Simulation summary

compound & space group & method & remark & result \\
\hline
tetragonal Ca$_{2}$LuY$_{2}$Co$_{5}$C$_{5}$ & #131 & r2SCAN & - & energy above the convex hull of competing phases 88 meV/atom; DOS at the Fermi level 0.46 per eV per atom \\
V2SiSe5 & P-1 & r2SCAN+rVV10 & - & energy above the convex hull of competing phases 44 meV/atom; cohesive energy E$_{c}$ 4.30 eV/atom; DOS at the Fermi level 0.21 per eV per atom \\
monoclinic Rh$_{2}$GeS$_{5}$ & #5 & r2SCAN+rVV10 & - & energy above the convex hull of competing phases 21 meV/atom; cohesive energy E$_{c}$ 4.42 eV/atom \\
triclinic ScHf$_{3}$N$_{5}$ & #2 & r2SCAN & - & energy above the convex hull of competing phases 1 meV/atom \\
orthorhombic Pt$_{2}$CuGa & #59 & r2SCAN & with spin-orbit coupling & energy above the convex hull of competing phases 43 meV/atom \\
rhombohedral Ba$_{6}$Ni$_{3}$ScHfRuO$_{18}$ & #160 & r2SCAN+U & - & energy above the convex hull of competing phases 22 meV/atom \\
monoclinic FePO$_{4}$ & #5 & r2SCAN+U & - & energy above the convex hull of competing phases 338 meV/atom \\
tetragonal Ba$_{2}$PtO$_{2}$ & #139 & r2SCAN & with spin-orbit coupling & energy above the convex hull of competing phases 53 meV/atom \\
hexagonal Cu$_{3}$FeRh$_{4}$O$_{9}$ & #187 & r2SCAN+U & - & energy above the convex hull of competing phases 16 meV/atom \\
rhombohedral Ca$_{3}$NiSi$_{6}$ & #160 & r2SCAN & - & energy above the convex hull of competing phases 21 meV/atom; DOS at the Fermi level 0.26 per eV per atom \\
NaSrAuHgAs2 & Pmma & r2SCAN+rVV10 & - & energy above the convex hull of competing phases 54 meV/atom; DOS at the Fermi level 0.04 per eV per atom \\
Sr4Ca4Ti3Ge5O24 & P1 & r2SCAN & - & energy above the convex hull of competing phases 42 meV/atom \\
monoclinic AgTiNbO$_{5}$ & #14 & r2SCAN & - & energy above the convex hull of competing phases 12 meV/atom; cohesive energy E$_{c}$ 6.07 eV/atom \\
rhombohedral ScTeI$_{7}$ & #148 & r2SCAN+rVV10 & - & energy above the convex hull of competing phases 24 meV/atom; cohesive energy E$_{c}$ 2.56 eV/atom \\
SrYAlTiO6 & P21 & r2SCAN & - & energy above the convex hull of competing phases 33 meV/atom \\
rhombohedral TiWC$_{2}$ & #166 & r2SCAN & with spin-orbit coupling & energy above the convex hull of competing phases 112 meV/atom \\